We ran r2SCAN+rVV10 on CH3F on am-HfO2 with a surface OH concentration of 6.7×10¹⁴ cm⁻² (associative (non-dissociative) adsorption at 0.84 nm⁻²) (remark: not checked against measurements; one small patch, and a learned potential made the glass) and found that its adsorption energy (negative if bound) is -0.64 eV.
We ran a collision-limit estimate on CCSD(T)//PBE0-D3(BJ) on the gas-phase reaction BiCl2(NiPr2) → BiCl2 + NiPr2 (remark: not checked against measurements) and found that its log10 of an upper bound on the high-pressure rate constant in s⁻¹ (200 °C) is -1.3, its log10 of an upper bound on the high-pressure rate constant in s⁻¹ (300 °C) is 2.4 and its log10 of an upper bound on the high-pressure rate constant in s⁻¹ (400 °C) is 5.0.
When a surface O atom (bonded to H and Si, and to Hf of the adsorbate; level with the adsorbate-free surface's top heavy atom) beside the adsorbed product of the step O-HfCl3* + NH3 → O-HfCl2(NH2)* + HCl (earlier: HfCl4 binds at O-H and loses Cl as HCl) on α-cristobalite SiO2(101) with 4.9 Q³ silanols/nm² (coverage = 0.61/nm2) is calculated with PBEsol ΔSCF on r2SCAN+rVV10 geometries (remark: its lab check passed, but had no case like this; the product may have lower forms), the core-level O 1s binding energy (from the vacuum level of the adsorbate-free surface, calibrated to one measured line) is 539.45 eV and the core-level O 1s binding-energy shift (relative to the substrate's own line) is 1.51 eV.
We ran r2SCAN+rVV10 on the reaction SiH4 → SiH3* + H* (opening one of the surface's Si-Si bonds) on H/Si(100)-(2×1) at one H per dimer atom (1.18 nm² of surface per supercell) and found that its length of the new Si-Si bond in the product is 2.35 Å and its length of the new H-Si bond in the product is 1.49 Å.
We ran r2SCAN+rVV10 on polar orthorhombic (Pca21) Hf0.5Zr0.5O2 with Ba on 3.12% of the cation sites and compensating vacancies on 1.56% of the O sites ((111) film at -3% biaxial strain, one quasi-random Zr16Hf15BaO63 cell) (remark: not checked against measurements) and found that its lattice constant a is 5.202 Å, its lattice constant b is 4.991 Å and its lattice constant c is 5.034 Å.
We ran r2SCAN on H on the O site in orthorhombic Si2ON2 [Cmc21, No. 36] and found that its Bader charge of the H atom (defect charge +1) is -0.74 e and its Bader charge of the H atom (defect charge -1) is -0.73 e.
We ran ωB97M-V//ωB97X-D3(BJ) on gaseous BH2(PMe3) (name: dihydrido(trimethylphosphine)boron) (remark: not checked against measurements) and found that its adiabatic ionization energy is 5.76 eV.
When Ta(CH3O)3N* → Ta(CH3O)2N* + CH3O* on TaN(10-11) (ε phase, N-term.) is calculated with rev-vdW-DF2, the Ta-O distance in the transition state (breaking bond) is 2.79 Å, the magnitude of the transition state's imaginary frequency (rigid slab) is 89 cm-1, the net Bader charge on the adsorbate in the transition state is -0.93 e and the zero-point correction to the forward barrier is -0.03 eV.
When a slab model of the monoclinic Hf0.5Zr0.5O2 (111) surface (P21/c, free-standing, 5 cation layers) (1 NH3 adsorbed on each side of the slab per 49 Å² cell, alternating Hf and Zr cation planes) is calculated with r2SCAN+rVV10 (remark: not checked against measurements), the mean cation Bader charge in cation layer 1 (counted from the surface, mean of both faces) is 2.63 e, the mean cation Bader charge in cation layer 2 (counted from the surface, mean of both faces) is 2.67 e and the mean cation Bader charge in cation layer 3 (counted from the surface, mean of both faces) is 2.66 e.
We ran transition-state theory on ωB97M-V//r2SCAN+rVV10 (no better than guessing on published processes) on the initial uptake of Mo(CO)6 with no inhibitor on H-terminated Si(100)-(2×1) (one H per dimer atom) vs. a-SiO2 (4.1 OH/nm²) (precursor partial pressure 10 Pa) (remark: r2SCAN+rVV10 missed its lab check on sticking probabilities; first steps on ideal surfaces, not a film's selectivity; one patch of a glass that a learned potential made; the slab has a lower form; this approach missed its lab check on selectivity) and found that its log10 of the uptake rate on H-terminated Si over that on SiO2 (150 °C) is -6.6, its log10 of the uptake rate on H-terminated Si over that on SiO2 (250 °C) is -5.1 and its log10 of the uptake rate on H-terminated Si over that on SiO2 (350 °C) is -4.1.
We ran transition-state theory on HSE06-D3(BJ)//r2SCAN+rVV10 on the reaction AsH3(g) → AsH2* + H* (dissociative adsorption) at the two atoms of one dimer (bare Si and bare Si) on clean Si(001)-(2×1) with a subsurface Sb atom under the reaction site (slab model with a 2.36 nm² lateral cell) (remark: r2SCAN+rVV10 missed its lab check on barriers; its electronic state is in doubt) and found that its log10 of the rate of crossing the barrier in s⁻¹ (from the gas at 1 Torr, per free site, 600 °C) is 4.5, its log10 of the rate of crossing the barrier in s⁻¹ (from the gas at 1 Torr, per free site, 800 °C) is 4.2, its log10 of the rate of crossing the barrier in s⁻¹ (from the gas at 1 Torr, per free site, 1000 °C) is 4.0, its log10 of the rate constant of crossing the barrier in s⁻¹ (from the adsorbed state, 400 °C) is 7.3, its log10 of the rate constant of crossing the barrier in s⁻¹ (from the adsorbed state, 600 °C) is 8.6 and its log10 of the rate constant of crossing the barrier in s⁻¹ (from the adsorbed state, 800 °C) is 9.4.
We ran PBEsol on the Σ55 (756)[11-2] symmetric tilt grain boundary in bcc W (remark: the same calculation in r2SCAN missed its lab check) and found that its grain boundary energy is 2.616 J/m².
We ran r2SCAN on As on the Se site in ZnSe and found that its Bader charge of the As atom (defect charge -1) is -0.83 e.
We ran ωB97X-D3(BJ) on gaseous TaCl4(OCH2CF3) (name: tetrachloro(2,2,2-trifluoroethoxo)tantalum) and found that its shortest Ta-Cl distance (center to ligand) is 2.272 Å, its longest Ta-Cl distance (center to ligand) is 2.322 Å, its Ta-O distance is 1.869 Å, its smallest Cl-Ta-Cl angle is 87 degrees, its largest Cl-Ta-Cl angle is 123 degrees and its smallest Cl-Ta-O angle is 85 degrees.
When Li migration by the interstitial mechanism in monoclinic ZrO2 [P21/c] (path: the lowest for long-range travel within one plane, charge +1) is calculated with r2SCAN (remark: a rival form or path lies close; not checked against measurements), the migration barrier at a hydrostatic volume change of -1.5% is 1.131 eV, the migration barrier at a hydrostatic volume change of +1.5% is 1.080 eV, the migration barrier at +2% biaxial strain in the (001) plane is 1.040 eV, the migration barrier at -1% strain under uniaxial stress along [100] is 1.080 eV and the migration barrier at +1% strain under uniaxial stress along [100] is 1.137 eV.
We ran DD-RSH-CAM on a Li interstitial in bixbyite Y2O3 (remark: this charge state isn't settled) and found that its distance from the Li atom to its nearest neighbour, O (charge +1) is 1.84 Å and its distance from the Li atom to its nearest neighbour, O (charge -1) is 1.81 Å.